vdW-DF-cx run on orthorhombic Ba2SiO4 (Pnma), In substituting for Si, 1 in 4 (remark: doubtful: it includes the strain energy of another functional's geometry) finished: substitutional energy = 8.04 eV
MACE-MPA-0 (machine-learned potential) run on CoSn2 (I4/mcm), Ti substituting for Co, 1 in 8 finished: substitutional energy = -0.32 eV
DFT-PBEsol run on rhombohedral Fe8 Sc1 Ti3 (R3m), Mn_Fe (site 1 of 4), substituted fraction x = 1/24 (remark: doubtful) finished: substitutional energy = 0.16 eV
SG4 run on tetragonal Cu4 Zn3 (I4/mmm), Mg_Zn (next to 6 Cu and 8 Zn), substituted fraction x = 1/15 (remark: doubtful: it includes the strain energy of another functional's geometry) finished: substitutional energy = 0.06 eV
DFT-PBEsol run on tetragonal B1 Ca1 Pt3 (P4mm), S_B, substituted fraction x = 1/8 (remark: doubtful) finished: substitutional energy = -0.07 eV
MACE-MPA-0 (machine-learned potential) run on TiMo3Ga2C2 (P3m1), Mn substituting for Mo (site 2 of 3), 1 in 12 finished: substitutional energy = 0.16 eV
DFT-r2SCAN run on hexagonal Bi1 In1 Ni2 (P-6m2), Ge_Bi (site 1 of 2), substituted fraction x = 1/9 finished: substitutional energy = -0.43 eV
DFT (LDA) run on triclinic Rh1 S1 Sn1 (P-1), Sb_S, substituted fraction x = 1/12 (remark: doubtful: it includes the strain energy of another functional's geometry) finished: substitutional energy = 1.38 eV
r²SCAN+rVV10 run on orthorhombic Ca2 Pt3 Si4 Ti1 (C222), Pd_Pt (4-fold site), substituted fraction x = 1/9 finished: substitutional energy = 0.73 eV
r²SCAN+rVV10 run on tetragonal Ge1 Sc2 Se4 (I4_1/amd), Pb_Ge, substituted fraction x = 1/4 finished: substitutional energy = -0.73 eV
mBEEF run on tetragonal Hf1 Se1 (I4_1md), Pb_Hf, substituted fraction x = 1/18 (remark: doubtful: it includes the strain energy of another functional's geometry) finished: substitutional energy = 3.77 eV
PET-OMat-S+D3(BJ) (machine-learned potential) run on orthorhombic Ca1 Pb1 Sr1 (Pnma), Sn_Pb, substituted fraction x = 1/8 finished: substitutional energy = -0.35 eV
DFT-PBEsol run on orthorhombic O2 Si1 (Ama2), H_O (site 1 of 3), substituted fraction x = 1/32 finished: substitutional energy = 6.71 eV
DFT-HSE06 run on LuCuO2 (P63/mmc), Ti substituting for Lu, 1 in 8 (remark: doubtful: it includes the strain energy of another functional's geometry) finished: substitutional energy = 1.83 eV
DFT-PBEsol run on monoclinic Ru3 Y3 Zn8 (C2/m), Au_Ru (8-fold site), substituted fraction x = 1/6 finished: substitutional energy = -0.06 eV
AM05 run on MoNi3 (P63/mmc), W substituting for Mo, 1 in 6 (remark: doubtful: it includes the strain energy of another functional's geometry) finished: substitutional energy = -0.02 eV
DFT-HSE06 run on L12 PtCu3, Ca_Pt, substituted fraction x = 1/8 (remark: doubtful: it includes the strain energy of another functional's geometry) finished: substitutional energy = 1.36 eV
DFT-r2SCAN run on trigonal P1 Pd2 (P31m), Zn_Pd (11-fold site), substituted fraction x = 1/18 (remark: doubtful: this method may have relaxed the cell to another structure than the given one) finished: substitutional energy = 0.77 eV
DFT-PBEsol run on orthorhombic Ca1 Cu1 Sn1 (Pnma), As_Sn, substituted fraction x = 1/8 finished: substitutional energy = -0.59 eV
SevenNet-0 (machine-learned potential) run on monoclinic In3 Sr2 (C2/m), Pb_In (site 1 of 3), substituted fraction x = 1/18 finished: substitutional energy = -0.07 eV
PET-OMat-S (machine-learned potential) run on Rh2NiSn (Fm-3m), Fe substituting for Ni, 1 in 8 finished: substitutional energy = -0.14 eV
DFT-r2SCAN run on L12 Pd3Sn, Mn_Pd, substituted fraction x = 1/24 (remark: doubtful) finished: substitutional energy = 0.03 eV
DFT-HSE06 run on Rb3IrO4 (I4/mmm), Pt substituting for Ir, 1 in 4 (remark: doubtful: it includes the strain energy of another functional's geometry) finished: substitutional energy = 1.16 eV
DFT (LDA) run on Al5As4Sb (Cm), S substituting for As (site 2 of 2), 1 in 12 (remark: doubtful: it includes the strain energy of another functional's geometry) finished: substitutional energy = 0.05 eV